DFT results

Within HSE06 ΔSCF on r2SCAN+rVV10 geometries, a surface O atom (bonded to H and 2 Al; donating an H bond to O; 1.3 Å below the adsorbate-free surface's top heavy atom) beside reacted acetylacetone (enol) (split into C5H7O2 (on Al) and H (on O)) on pristine surface of amorphous Al$_2$O$_3$ (at a coverage of 0.90/nm²) (remark: one small patch, and a learned potential made the glass; other products may be lower) is found to have an O 1s binding energy (referenced to the vacuum level of the adsorbate-free surface, calibrated to one measured line) of 538.67 eV and an E$_B$(O 1s) − E$_B$(substrate O 1s) of 1.84 eV.
An O atom (in a molecule with no bond to the surface; bonded to C and Si; accepting an H bond from O; one of 3 alike) of intact adsorbed SiMe(OMe)3 on α-cristobalite SiO2(101) with 4.9 single silanols per nm² (coverage 0.61 per nm²) was studied in HSE06 ΔSCF on r2SCAN+rVV10 geometries (remark: its lab check passed, but had no case like this), where its O 1s binding energy (referenced to the vacuum level of the adsorbate-free surface, calibrated to one measured line) equals 538.62 eV and its E$_B$(O 1s) − E$_B$(substrate O 1s) equals 0.67 eV.
Within r2SCAN ΔSCF on r2SCAN+rVV10 geometries, an O atom (bonded to H and C; donating an H bond to N, donating an H bond to O) of intact adsorbed acetylacetone (enol) on aminated monoclinic HfO2(001), with 3.8 bridging NH2 and 3.8 bridging OH per nm² (coverage 0.95 per nm²) (remark: its lab check passed, but had no case like this; the surface is metastable, as it has a lower form; at best metastable, as a reacted form is lower) is found to have an O 1s binding energy (referenced to the vacuum level of the adsorbate-free surface, calibrated to one measured line) of 538.64 eV, an E$_B$(O 1s) − E$_B$(substrate O 1s) of 3.93 eV, an initial-state contribution to the O 1s core-level shift relative to the substrate peak of 2.58 eV and a core-hole screening contribution to the O 1s BE shift relative to the substrate signal of 1.35 eV.
An O atom (bonded to 3 Hf at 1.97 to 2.28 Å; 2.5 Å from the defect's centre; 4.2 Å into the amorphous HfO2 from the electrode's outer plane) at an O vacancy (2.2 Å into the amorphous HfO2 from the electrode's outer plane) in a stack of amorphous HfO$_2$ capacitor with TiN(001) electrodes was studied in LAK ΔSCF on r2SCAN geometries (remark: atoms' shifts narrowly missed their lab check; one small model of the interface; the stack has a lower, rebuilt form; includes a wider rearrangement of the stack; atoms move off their sites; the oxide's binding energies are probably too high), where its O 1s BE (vs. E$_F$, calibrated to one measured line) equals 531.88 eV.
Within r2SCAN ΔSCF on r2SCAN+rVV10 geometries, an O atom (in HO2; bonded to O, and to Zn of the surface; accepting an H bond from O) of reacted H2O2 (split into HO2 (on Zn) and H (on O)) on hydroxylated (0001) surface of wurtzite ZnO with 5.6 bridging OH groups per nm² (at a coverage of 0.92/nm²) (remark: the slab has an unscreened polarization field; the slab's own field lowers the top's lines by roughly 0.2 eV against the substrate's; other products may be lower; less sure, as electrons probably drifted into a level that the hole pulls down) is found to have an O 1s binding energy (referenced to the vacuum level of the adsorbate-free surface, calibrated to one measured line) of 534.68 eV and an E$_B$(O 1s) − E$_B$(substrate O 1s) of 1.41 eV.
A surface O atom (bonded to H and Si, and to Al of the adsorbate; donating an H bond to O; 1.3 Å below the adsorbate-free surface's top heavy atom) beside intact adsorbed AlMe2Cl on amorphous Si2N2O with 1.7 NH2, 3.4 OH and 3.4 NH per nm² (coverage 0.85 per nm²) was studied in r2SCAN ΔSCF on r2SCAN+rVV10 geometries (remark: its lab check passed, but had no case like this; one small patch, and a learned potential made the glass; the surface is metastable, as it has a lower form), where its O 1s binding energy (referenced to the vacuum level of the adsorbate-free surface, calibrated to one measured line) equals 537.83 eV, its E$_B$(O 1s) − E$_B$(substrate O 1s) equals 1.48 eV, its initial-state contribution to the O 1s core-level shift relative to the substrate peak equals 1.12 eV and its core-hole screening contribution to the O 1s BE shift relative to the substrate signal equals 0.36 eV.
A surface O atom (bonded to H and Zr; accepting an H bond from N, accepting an H bond from O; 0.4 Å above the adsorbate-free surface's top heavy atom) beside intact adsorbed NH3 on ($\bar{1}$11)-oriented monoclinic ZrO$_2$ after surface hydroxylation (4.5 × 10¹⁴ OH/cm² in bridging sites) (at a coverage of 0.75/nm²) was studied in r2SCAN ΔSCF on r2SCAN+rVV10 geometries (remark: its lab check passed, but had no case like this; a bond of the surface opens), where its O 1s binding energy (referenced to the vacuum level of the adsorbate-free surface, calibrated to one measured line) equals 535.49 eV, its E$_B$(O 1s) − E$_B$(substrate O 1s) equals 0.83 eV, its initial-state contribution to the O 1s core-level shift relative to the substrate peak equals -0.22 eV and its core-hole screening contribution to the O 1s BE shift relative to the substrate signal equals 1.05 eV.
Within PBEsol ΔSCF on r2SCAN+rVV10 geometries, an O atom (bonded to C; one of 3 alike) of intact adsorbed tricarbonyl(1,3-cyclohexadiene)ruthenium on bare Cu(111) (coverage 1.14 per nm²) (remark: its lab check passed, but had no case like this; partly dissociated, with a bond stretched by over 18%; at best metastable, as a reacted form is lower) is found to have an O 1s core-level binding energy relative to E$_F$ (calibrated against one experimental peak) of 531.97 eV.
Within PBEsol ΔSCF on r2SCAN+rVV10 geometries, a surface O atom (bonded to 3 Cu, and to Hf of the adsorbate; 0.1 Å above the adsorbate-free surface's top heavy atom) beside intact adsorbed HfCp(NMe2)3 on bare Cu$_2$O (111) substrate (at a coverage of 0.81/nm²) (remark: its lab check passed, but had no case like this; another termination may be more stable; the surface is metastable, as it has a lower form; partly dissociated, with a bond stretched by over 18%) is found to have an O 1s binding energy (referenced to the vacuum level of the adsorbate-free surface, calibrated to one measured line) of 536.30 eV and an E$_B$(O 1s) − E$_B$(substrate O 1s) of 0.29 eV.
A surface O atom (bonded to Ti, and to Ti of the adsorbate; accepting an H bond from O; 0.1 Å above the adsorbate-free surface's top heavy atom) beside the adsorbed product of the step O-H* + Ti(NEtMe)4 → O-Ti(NEtMe)3* + HNEtMe on hydroxylated anatase TiO$_2$(001) surface (4.7 terminal OH/nm²) (at a coverage of 0.78/nm²) was studied in HSE06 ΔSCF on r2SCAN+rVV10 geometries (remark: its lab check passed, but had no case like this; the real surface's full reconstruction is left out; the product may have lower forms), where its O 1s binding energy (referenced to the vacuum level of the adsorbate-free surface, calibrated to one measured line) equals 535.62 eV and its E$_B$(O 1s) − E$_B$(substrate O 1s) equals -0.13 eV.
An O atom (bonded to C, and to In of the surface) of intact adsorbed HCOOH on bixbyite-phase In$_2$O$_3$(111) after hydroxylation, with 3.4 OH/nm² in bridging positions (at a coverage of 0.56/nm²) was studied in r2SCAN ΔSCF on r2SCAN+rVV10 geometries (remark: at best metastable, as a reacted form is lower), where its O 1s binding energy (referenced to the vacuum level of the adsorbate-free surface, calibrated to one measured line) equals 535.09 eV, its E$_B$(O 1s) − E$_B$(substrate O 1s) equals 1.22 eV, its initial-state contribution to the O 1s core-level shift relative to the substrate peak equals 0.05 eV and its core-hole screening contribution to the O 1s BE shift relative to the substrate signal equals 1.17 eV.
An O atom (in O2; bonded to O, and to Ge of the surface; one of 2 alike) of reacted O3 (split into O (on Ge) and O2 (on Ge)) on Ge(100)-(2×1), with one OH and one H on each dimer, and every OH on the same side of the row (coverage 0.78 per nm²) was studied in PBEsol ΔSCF on r2SCAN+rVV10 geometries (remark: other products may be lower; less sure, as electrons probably drifted into a level that the hole pulls down), where its O 1s binding energy (referenced to the vacuum level of the adsorbate-free surface, calibrated to one measured line) equals 536.20 eV.
Within r2SCAN ΔSCF on r2SCAN+rVV10 geometries, an O atom (in a molecule with no bond to the surface; bonded to C and Si; accepting 2 H bonds from O) of intact adsorbed SiMe3(OEt) on OH- and H-passivated Si(100)-2×1 (one of each per dimer, OH lining one side of the row and H the other) (at a coverage of 0.85/nm²) (remark: its lab check passed, but had no case like this; the surface is metastable, as it has a lower form) is found to have an O 1s binding energy (referenced to the vacuum level of the adsorbate-free surface, calibrated to one measured line) of 537.48 eV.
Within r2SCAN ΔSCF on r2SCAN+rVV10 geometries, a surface O atom (bonded to Ga and In, and to Sn of the adsorbate; 0.3 Å below the adsorbate-free surface's top heavy atom) beside the adsorbed product of the step O-Sn(NMe2)3* + H2O → O-Sn(NMe2)2(OH)* + HNMe2 (earlier: Sn(NMe2)4 binds at O-H and loses NMe2 as HNMe2) on amorphous InGaZnO$_4$ surface with OH at an areal density of 6.9 nm⁻² (at a coverage of 0.86/nm²) (remark: its lab check passed, but had no case like this; one small patch, and a learned potential made the glass; the surface is metastable, as it has a lower form; the product may have lower forms) is found to have an O 1s binding energy (referenced to the vacuum level of the adsorbate-free surface, calibrated to one measured line) of 534.91 eV, an E$_B$(O 1s) − E$_B$(substrate O 1s) of 0.36 eV, an initial-state contribution to the O 1s core-level shift relative to the substrate peak of 0.13 eV and a core-hole screening contribution to the O 1s BE shift relative to the substrate signal of 0.23 eV.
An O atom (in C2F3O2; bonded to C, and to Sn of the surface) of the adsorbed product of the step OH* + CF3COOH → O2CCF3* + H2O on hydroxylated SnO$_2$(110) surface of rutile carrying 4.7 terminal plus 4.7 bridging OH per nm² (at a coverage of 0.78/nm²) was studied in PBEsol ΔSCF on r2SCAN+rVV10 geometries (remark: its lab check passed, but had no case like this; the product may have lower forms), where its O 1s binding energy (referenced to the vacuum level of the adsorbate-free surface, calibrated to one measured line) equals 537.46 eV and its E$_B$(O 1s) − E$_B$(substrate O 1s) equals 1.52 eV.
An O atom (bonded to 3 Al of the surface) of reacted W(CO)6 (split into C6O5W (on Al) and O (on Al)) on clean (111) surface of aluminum (at a coverage of 0.91/nm²) was studied in RPBE ΔSCF on r2SCAN+rVV10 geometries (remark: its lab check passed, but had no case like this; other products may be lower), where its O 1s core-level binding energy relative to E$_F$ (calibrated against one experimental peak) equals 530.90 eV.
Within HSE06 ΔSCF on r2SCAN+rVV10 geometries, an O atom (in a molecule with no bond to the surface; bonded to C; accepting an H bond from N) of intact adsorbed tBuCOOH on β-Si$_3$N$_4$(0001) (6.0 NH$_2$/nm², 6.0 NH/nm²) (at a coverage of 0.67/nm²) (remark: its lab check passed, but had no case like this) is found to have an O 1s binding energy (referenced to the vacuum level of the adsorbate-free surface, calibrated to one measured line) of 535.62 eV.
An O atom (bonded to O, and to 2 Pt of the surface) of intact adsorbed O2 on bare Pt(111) (coverage 0.94 per nm²) was studied in r2SCAN ΔSCF on r2SCAN+rVV10 geometries, where its O 1s core-level binding energy relative to E$_F$ (calibrated against one experimental peak) equals 531.30 eV.
An O atom (bonded to C, and to La of the surface; accepting an H bond from O) of intact adsorbed acetylacetone (enol) on hydroxyl-terminated hexagonal La$_2$O$_3$(0001) with a surface OH density of 10.0 nm⁻² (at a coverage of 0.83/nm²) was studied in HSE06 ΔSCF on r2SCAN+rVV10 geometries (remark: its lab check passed, but had no case like this; one of several forms of this termination; the surface is metastable, as it has a lower form; at best metastable, as a reacted form is lower; a bond of the surface opens; a little less sure, as it converged slowly), where its O 1s binding energy (referenced to the vacuum level of the adsorbate-free surface, calibrated to one measured line) equals 534.35 eV.
An O atom (bonded to 3 Hf at 2.04 to 2.09 Å; 3.0 Å from the defect's centre; 4.4 Å into the monoclinic HfO2(010) from the electrode's outer plane) at Si on Hf's site (2.0 Å into the monoclinic HfO2(010) from the electrode's outer plane) in a stack of monoclinic HfO$_2$(010) sandwiched between W(110) electrodes with 5.6 additional O atoms/nm² was studied in r2SCAN ΔSCF (remark: atoms' shifts narrowly missed their lab check; one small model of the interface; includes a wider rearrangement of the stack; the oxide's binding energies are probably too high), where its O 1s BE (vs. E$_F$, calibrated to one measured line) equals 530.76 eV.
Within PBEsol ΔSCF on r2SCAN+rVV10 geometries, an O atom (bonded to C; O-C 1.15 Å) of intact adsorbed Mo(CO)6 on bare MgO (100) substrate (at a coverage of 0.71/nm²) (remark: its lab check passed, but had no case like this; a bond of the surface opens) is found to have an O 1s binding energy (referenced to the vacuum level of the adsorbate-free surface, calibrated to one measured line) of 537.34 eV and an E$_B$(O 1s) − E$_B$(substrate O 1s) of 3.30 eV.
Within PBEsol ΔSCF on r2SCAN+rVV10 geometries, a surface O atom (bonded to H and 2 Ga; level with the adsorbate-free surface's top heavy atom) beside reacted HBr (split into Br (on Ga) and H (on O)) on bare β-Ga2O3(010) (coverage 0.73 per nm²) (remark: its lab check passed, but had no case like this; the surface is metastable, as it has a lower form; other products may be lower) is found to have an O 1s binding energy (referenced to the vacuum level of the adsorbate-free surface, calibrated to one measured line) of 538.56 eV and an E$_B$(O 1s) − E$_B$(substrate O 1s) of 2.14 eV.
An O atom (bonded to 1 Si at 1.60 Å and 1 Ta at 1.88 Å with an angle of 176°; 3.1 Å from the defect's centre; 1.8 Å into the amorphous SiO2 from the electrode's outer plane) at O on N's site (in the electrode's outer plane) in a stack of amorphous SiO2 between TaN(001) electrodes with 4.0 more O per nm² was studied in PBEsol ΔSCF on r2SCAN geometries (remark: atoms' shifts narrowly missed their lab check; one small model of the interface; the oxide's binding energies are probably too high), where its O 1s BE (vs. E$_F$, calibrated to one measured line) equals 531.04 eV.
Within RPBE ΔSCF on r2SCAN+rVV10 geometries, an O atom (in C3CoNO4; bonded to N) of reacted Co(CO)3(NO) (split into C2CoNO3 (on Ir) and CO (on Ir and O)) on Ir(111) with a quarter monolayer of O adsorbed at fcc hollows in a (2×2) pattern (at a coverage of 0.98/nm²) (remark: its lab check passed, but had no case like this; other products may be lower) is found to have an O 1s core-level binding energy relative to E$_F$ (calibrated against one experimental peak) of 531.04 eV.
Within r2SCAN ΔSCF, an added O atom (bonded to 3 Ti at 2.20 to 2.27 Å and 2 Zr at 2.23 to 2.34 Å; 1.4 Å outside the electrode's outer plane that the polarization points towards) at interstitial O (1.4 Å outside the electrode's outer plane that the polarization points towards) in a stack of orthorhombic Hf0.5Zr0.5O2 between TiN(111) electrodes (remark: atoms' shifts narrowly missed their lab check; one small model of the interface; the stack's own moments are left out; the oxide's binding energies are probably too high) is found to have an O 1s BE (vs. E$_F$, calibrated to one measured line) of 531.38 eV.
Within LAK ΔSCF on r2SCAN geometries, an O atom (bonded to 2 Si at 1.62 Å and 1 La at 2.91 Å; bonded to the added La; 3.8 Å into the amorphous SiO2 from the electrode's outer plane) at La on Mo's site (1.6 Å into the amorphous SiO2 from the electrode's outer plane) in a stack of amorphous SiO2 between Mo(110) electrodes with 1.8 more O per nm² (remark: atoms' shifts narrowly missed their lab check; one small model of the interface; the stack has a lower, rebuilt form; includes a wider rearrangement of the stack; atoms move off their sites; the oxide's binding energies are probably too high) is found to have an O 1s BE (vs. E$_F$, calibrated to one measured line) of 533.15 eV.
An O atom (bonded to 3 Ti of the surface; one of 4 alike) of reacted RuO4 (split into Ru (on Ti) and 4 × O (on Ti)) on bare TiN(111), ending in Ti (at a coverage of 1.08/nm²) was studied in PBEsol ΔSCF on r2SCAN+rVV10 geometries (remark: its lab check passed, but had no case like this; other products may be lower), where its O 1s core-level binding energy relative to E$_F$ (calibrated against one experimental peak) equals 530.28 eV.
An O atom (bonded to C, and to In of the surface; accepting an H bond from O) of intact adsorbed hexafluoroacetylacetone (enol) on bare InP (110) substrate (at a coverage of 0.68/nm²) was studied in PBEsol ΔSCF on r2SCAN+rVV10 geometries (remark: its lab check passed, but had no case like this), where its O 1s binding energy (referenced to the vacuum level of the adsorbate-free surface, calibrated to one measured line) equals 536.14 eV.
A surface O atom (bonded to H and Ta, and to Al of the adsorbate; 0.8 Å below the adsorbate-free surface's top heavy atom; one of 2 alike) beside the adsorbed product of the step O-H* + AlMe2Cl → O-AlMeCl* + CH4 on amorphous Ta$_2$O$_5$ surface with OH at an areal density of 4.7 nm⁻² (at a coverage of 0.79/nm²) was studied in HSE06 ΔSCF on r2SCAN+rVV10 geometries (remark: its lab check passed, but had no case like this; one small patch, and a learned potential made the glass; the surface is metastable, as it has a lower form; the product may have lower forms), where its O 1s binding energy (referenced to the vacuum level of the adsorbate-free surface, calibrated to one measured line) equals 536.76 eV and its E$_B$(O 1s) − E$_B$(substrate O 1s) equals 1.44 eV.